Simulation summary

SiH3Br adsorbed on Si-terminated Mo3Si(110)
functional: rev-vdW-DF2
remark: some starts fell apart, so it may be short-lived
shortest Si-Mo distance (adsorbate Si, surface Mo): 2.60 Å
nearest-neighbour distance from adsorbate Si to surface Si: 2.70 Å
shortest H-Mo distance (adsorbate H, surface Mo): 1.82 Å
longest Si-H bond length in the adsorbate: 1.71 Å
Si–Br bond length in the adsorbate: 2.33 Å

gas-phase reaction MoCl5 + SiF(OSiH3)3 → MoCl4F + SiCl(OSiH3)3, second reactant: a molecular model of a fluoride; surface modeled: silica
functional: PBE0-D3(BJ)//ωB97X-D3(BJ)
remark: not checked against measurements
enthalpic barrier at 298 K from infinitely separated reactants along the doublet reaction path: 79.2 kJ mol⁻¹

gaseous FeBr2(CO)2, name: dibromodicarbonyliron
functional: ωB97M-V//ωB97X-D3(BJ)
multiplicity of the most stable spin state: 5

polar orthorhombic (Pca21) ZrO2 with uncompensated vacancies on 1.56% of the O sites, (001) film at 0% biaxial strain, Zr32O63 cell
functional: r2SCAN+rVV10
effective coordination number of zirconium: 6.6
average bond length of Zr: 2.145 Å
effective coordination number of oxygen: 3.4
average bond length of O: 2.144 Å

clean tungsten (110) surface, reaction MoCl5 → MoCl4* + Cl* at a full inhibitor layer of tris(dimethylamino)(methyl)silane (bound by SiMe(NMe2)3 → SiC5H15N2* + C2H6N*; 1.3 per nm²), less one molecule per cell,, 1.48 nm² cell, gas at 10 Pa
functional: transition-state theory on r2SCAN+rVV10
remark: not checked against measurements; with estimated vibrations
Arrhenius activation energy referenced to the adsorbed state at 400 °C: 0.49 eV
log10 of the prefactor of the reaction from the adsorbed state in s⁻¹ at 400 °C: 13.2
log10 of the forward rate constant from the adsorbed state (s⁻¹) at 400 °C: 9.5
log10(r$_{fwd}$ / s⁻¹) per site at 400 °C, reverse reaction neglected: 4.1

wurtzite gallium(III) nitride, complex of Ga-site In and a N-site vacancy (InGa–VN), net spin 0 μB at charge +3 and 1 μB at charge +2
functional: DD-r2SCAN
remark: such values missed their lab check
reorganisation energy λ for q = +3, starting at the q = +2 equilibrium geometry: 0.76 eV
Huang-Rhys parameter for charge state +3, from the relaxed geometry of charge state +2: 41
effective harmonic phonon energy of the q = +3 potential energy curve in the +3/+2 configuration coordinate diagram: 16 meV
reorganisation energy λ for q = +2, starting at the q = +3 equilibrium geometry: 0.92 eV
Huang-Rhys parameter for charge state +2, from the relaxed geometry of charge state +3: 44
effective harmonic phonon energy of the q = +2 potential energy curve in the +3/+2 configuration coordinate diagram: 18 meV

gaseous tBuNHNH2, name: tert-butylhydrazine
functional: ωB97X-D3(BJ)
Hirshfeld (stockholder) charge of each CH$_3$ group: 0.00 e
charge from Hirshfeld population analysis on the C atom with no H attached: 0.02 e
Hirshfeld group charge of NH: -0.06 e
Hirshfeld group charge of NH$_2$: 0.02 e

an isolated pair of neutral Si and I atoms, lowest electronic state found, relative to the separate atoms
functional: scalar-relativistic CCSD(T)
remark: not checked against measurements
interatomic potential energy U(r) at r = 1 Å: 134.1 eV
interatomic potential energy U(r) at r = 1.1 Å: 92.02 eV
interatomic potential energy U(r) at r = 1.2 Å: 63.81 eV
interatomic potential energy U(r) at r = 1.3 Å: 43.88 eV
interatomic potential energy U(r) at r = 1.4 Å: 29.47 eV
interatomic potential energy U(r) at r = 1.5 Å: 19.08 eV

SiH on Si-terminated t-MoSi$_2$(112), 1.24 nm² cell
functional: r2SCAN+rVV10//rev-vdW-DF2
remark: not checked against measurements; the surface itself rearranges; at best metastable in rev-vdW-DF2
average formation energy per adsorbate at a coverage of 12.1 nm⁻², relative to gas-phase SiH$_4$ and H$_2$: -0.11 eV
average formation energy per adsorbate at a coverage of 12.9 nm⁻², relative to gas-phase SiH$_4$ and H$_2$: -0.07 eV

clean ruthenium (0001) surface, reaction Ru(tmm)(CO)3 → Ru(tmm)(CO)2* + CO* (Ru(tmm)(CO)3 = tricarbonyl(trimethylenemethane)ruthenium) at a full inhibitor layer of 1,2,4-triazole (bound by triazole → C2H3N3*; 3.8 per nm²), less one molecule per cell,, 1.57 nm² cell, gas at 10 Pa
functional: transition-state theory on rev-vdW-DF2//r2SCAN+rVV10
remark: not checked against measurements; from a constrained structure, not a true saddle; the inhibitors move aside, over an unknown barrier; the top may be a constrained point on the way into the layer; with estimated vibrations
base-10 logarithm of the per-site net rate in s⁻¹ at 150 °C, assuming no competing reactions: 4.0
base-10 logarithm of the per-site net rate in s⁻¹ at 250 °C, assuming no competing reactions: 2.4
base-10 logarithm of the per-site net rate in s⁻¹ at 350 °C, assuming no competing reactions: -0.2

near-interface N dangling bond back-bonded to three Ga atoms in Al2O3/GaN(0001), 1.1 Å into the GaN from interface 2, the N face, (000-1), of GaN against Al2O3, total charge 0, reaction: N-H → bare N + H on a nearby anion
functional: RPBE
remark: one path at one site in one model; the end is hardly a minimum; no saddle lies above both ends; not checked against measurements
activation energy for the reverse reaction, E$_a$,r: 0.00 eV

hydroxylated monoclinic HfO$_2$(-111) surface (2.3 terminal OH/nm², 2.3 bridging OH/nm²), surface Hf atom (bonded to 6 O, and to S of the adsorbate; 1.8 Å below the adsorbate-free surface's top heavy atom) beside intact adsorbed BuSH, coverage 0.76 per nm²
functional: r2SCAN+rVV10
minimum Hf–O bond length: 2.04 Å
longest Hf-O bond distance: 2.25 Å
Hf–S bond length to the adsorbate: 2.85 Å

ZnNi$_4$Zr (space group F-43m), r2SCAN structure
functional: r2SCAN+SOC
average carrier speed at the Fermi level: 2.87 ×10⁵ m/s

near-interfacial V_O in an amorphous HfO$_2$/In$_3$GaZn$_2$O$_8$ bilayer, both layers amorphous, 1.1 Å into the amorphous HfO2 from interface 1, at a site bonded to 2 Hf + 1 Zn, Fermi level at the VBM of amorphous In3GaZn2O8, against O2 molecules
functional: DFT-HSE06
remark: one site in one model; not checked against measurements
E$_f$ (q = 0): 4.79 eV

SiMe3(OEt) adsorbed on TiN(111), with a full layer of O in the places of the next N, coverage 1.08 per nm², intact
functional: vdW-DF2
remark: an idealized termination; a bond of the surface opens
shortest adsorbate–surface O–Ti distance: 2.06 Å

non-crystalline SnO$_2$, reaction Sn-O + HF → Sn-F + H-O of one molecule with one Sn-O bond, at one 2.05 Å bond picked as typical, with the attacked Sn bonded to 6 O, and the leaving O to 3 Sn at angles of 102° and 130° to the bond, before the molecule comes
functional: r2SCAN+rVV10
remark: a learned potential made the glass
QTAIM charge of the attacked Sn center: 2.55 e
q$_{Bader}$(leaving O): -1.29 e

gas-phase reaction Si(NHMe)(NMe2)3 → SiH(NMe2)3 + HN=CH2
functional: ωB97M(2)//PBE0-D3(BJ)
remark: not checked against measurements
H$_{TS}$ − H$_{reactants}$ at 298 K, single step: 332.0 kJ mol⁻¹

surface reaction CH$_2$C* + O* ⟶ CHC* + OH* on the Ir(211) slab
functional: harmonic transition-state theory on r2SCAN+rVV10//rev-vdW-DF2
remark: the same calculation in rev-vdW-DF2 missed its lab check on barriers; a lower path, on which other bonds change too, may exist
lg(k$_f$/s⁻¹) at 200 °C, site-normalised, unit coverages: -4.0
lg(k$_f$/s⁻¹) at 300 °C, site-normalised, unit coverages: -1.1
lg(k$_f$/s⁻¹) at 400 °C, site-normalised, unit coverages: 1.0
log10 of the reverse rate constant in s⁻¹ at 300 °C, per site at unit coverages: -5.2

gaseous Si(NH2)(NMe2)3, name: aminotris(dimethylamino)silane
functional: binary-encounter-Bethe (BEB) theory on Hartree-Fock orbitals with an ωB97M-V threshold
remark: not checked against measurements
peak total electron-impact ionisation cross-section: 28.4 Å²
electron energy at the peak of the ionisation cross section: 76 eV

decomposition of adsorbed SiCl$_2$N(C(CH$_3$)(NCH$_3$))(CH$_3$) to adsorbed N,N'-dimethylacetamidinate and adsorbed SiCl$_2$ over the Co/Si-terminated (100) surface of CoSi, Me-amd: N,N'-dimethylacetamidinate
functional: optB88-vdW//rev-vdW-DF2
remark: not checked against measurements
reaction energy E$_{rxn}$, non-interacting separate adsorbates: 0.29 eV

gaseous Pd(C8H8F6NO2)2 (C8H8F6NO2 has SMILES COCCN=C(C=C([O-])C(F)(F)F)C(F)(F)F), from the crystal with space group P-1, 2 formula units per primitive cell, an ordered model of a disordered crystal
functional: rev-vdW-DF2
dipole moment μ: 3.30 D
mean r(Pd–O): 2.001 Å
mean r(Pd–N): 2.036 Å

S/CoSi$_2$(111) (Si-terminated surface), 2.0 S atoms/nm², most stable site
functional: r2SCAN+rVV10 on rescaled rev-vdW-DF2 geometries
remark: the same calculation in rev-vdW-DF2 missed its lab check on pure metals; the thin clean slab is slightly more stable with its upper planes slid
sulfur chemisorption energy (gas reference: H$_2$S minus H$_2$, exothermic negative): -1.13 eV

adsorbate-free Cu(100), C atom (bonded to H and 2 C, and to Cu of the surface; one of 3 alike) of intact adsorbed pyridine, coverage 0.99 per nm²
functional: r2SCAN ΔSCF on r2SCAN+rVV10 geometries
remark: not checked against measurements
core-level C 1s binding-energy shift (relative to C bonded to H and 2 C in gaseous pyridine, 1.39 and 1.39 Å from its heavy neighbours, after adding the adsorbate-free surface's work function): -2.13 eV
initial-state part of the C 1s shift (relative to C bonded to H and 2 C in gaseous pyridine, 1.39 and 1.39 Å from its heavy neighbours, after adding the adsorbate-free surface's work function): 1.33 eV
final-state (screening) part of the C 1s shift (relative to C bonded to H and 2 C in gaseous pyridine, 1.39 and 1.39 Å from its heavy neighbours, after adding the adsorbate-free surface's work function): -3.46 eV

the reaction Ni(CH2CHCH2)(Cp)* → Ni(Cp)* + CH2CHCH2* on Si-terminated NiSi2(111)
functional: harmonic transition-state theory on rev-vdW-DF2
remark: this method missed its lab check on barriers; DFT didn't follow the whole path
log10(k$_f$/s⁻¹) at 200 °C: 10.8
log10(k$_f$/s⁻¹) at 300 °C: 11.3
log10(k$_f$/s⁻¹) at 400 °C: 11.7
log10 of the reverse rate constant in s⁻¹ at 300 °C, per site at unit coverages: 1.2
log10 of the reactive sticking probability at 300 °C: 0.0

a-In–Ga–Zn–O with cation ratio In:Ga:Zn = 3:1:2, In atom (bonded to 6 O; 2.61 Å from the defect) at an O vacancy holding two H (charge +2; as one H on metal and a hydroxyl; the missing O was bonded to 1 In, 1 Ga and 2 Zn; nearest metals Zn at 1.7 Å, Ga at 2.0 Å, Zn at 2.1 Å, In at 3.0 Å and Ga at 3.4 Å)
functional: DFT-r2SCAN
remark: not checked against measurements; a learned potential made the glass; includes a lasting rearrangement of the glass; without the cell's charged background, about 0.2 eV higher per unit of positive charge; with the core hole its sign may differ
initial-state In 1s core-level shift (CLS) from the mean In binding energy in the defect-free film: -0.07 eV
initial-state chemical shift of the In 1s XPS binding energy from the same atom's defect-free value: 0.16 eV

Ti(CH3CH(CH3)O)4 adsorbed on Si-terminated C54-TiSi2(111) precovered with 8.8 Si per nm², 1.82 nm² cell
functional: RPBE//rev-vdW-DF2
remark: the same calculation in rev-vdW-DF2 missed its lab check on clean surfaces; the search may have missed a lower arrangement of the layer
adsorption energy E$_{ads}$ (negative = bound): 0.21 eV

otherwise H-saturated Si(001)(2×1) containing rebonded SB steps, reaction SiH2Cl2(g) → SiHCl2* + H* (dissociative adsorption) at the two atoms of the upper terrace's last dimer (bare Si and bare Si), 4.73 nm² cell
functional: r2SCAN+rVV10
remark: this method missed its lab check on barriers
surface reaction barrier from the adsorbed reactant, E$_{act}$: 0.19 eV
transition-state energy relative to the separated reactants: -0.13 eV
backward reaction barrier: 2.25 eV
ΔE‡_overall, largest rise from any state to a subsequent one: 0.19 eV

non-crystalline SiO$_2$ with 4.1 surface OH groups per square nanometer, MoCl5 adsorbed on a full inhibitor layer of trimethoxy(propyl)silane (bound by Si(nPr)(OMe)3 + H* → SiC5H13O2* + CH4O; 2.8 per nm²), less one molecule per cell,, 1.45 nm² cell
functional: transition-state theory on optB88-vdW//r2SCAN+rVV10
remark: not checked against measurements; one patch of a glass that a learned potential made; the slab has a lower form; with estimated vibrations
E$_a$(molecular desorption, 400 °C) in the Arrhenius rate law: 1.29 eV
lg(k$_{des}$/s⁻¹), molecular desorption, T = 250 °C: 5.5
lg(k$_{des}$/s⁻¹), molecular desorption, T = 400 °C: 8.3
lg(k$_{des}$/s⁻¹), molecular desorption, T = 550 °C: 10.1

O in place of one Si atom 5.0 Å below the Si/Ti-terminated TiSi(210) surface, axes b < c < a
functional: r2SCAN+rVV10 on rescaled rev-vdW-DF2 geometries
remark: the same calculation in rev-vdW-DF2 missed its lab check on pure metals
formation energy of substitutional O on the Si site relative to H$_2$O(g) − H$_2$(g) and Si(s): 0.59 eV

carborundum (space group P6$_3$mc), (0001) 1SSF(4,2), 6H polytype, Zhdanov numbers counted towards the Si face, under 3% compressive strain along the plane's normal, counting the work against that constant stress, repeated every 44 Å
functional: DFT-r2SCAN
remark: not checked against measurements
computed bandgap of the fault-free crystal: 2.219 eV

Ga-site-doped GaAs (F-43m) with 3.4×10²⁰ Sn atoms per cm³ (1.56% of that sublattice), periodic array of neutral dopants, at the undoped r2SCAN lattice
functional: DFT-r2SCAN
remark: the same calculation in HSE06 missed its lab check
[m$_{opt}$(SOC) − m$_{opt}$(no SOC)]/m$_{opt}$(no SOC) for the rigid-band pristine host with the same number of electrons: 1 %

beta-gallia (space group C2/m), complex of O-site F and O-site S (FO–SO), charge +1, on the O site with 3 Ga at 1.84 to 1.94 Å, atom: S with 3 Ga at 2.18 to 2.31 Å, 1 F at 2.80 Å and 1 O at 2.82 Å, part of the defect
functional: HSE06 ΔSCF on r2SCAN geometries
remark: such values missed their lab check, which had only other elements
S 2p core-level binding energy shift relative to substitutional S on the O site in charge state 0: 0.37 eV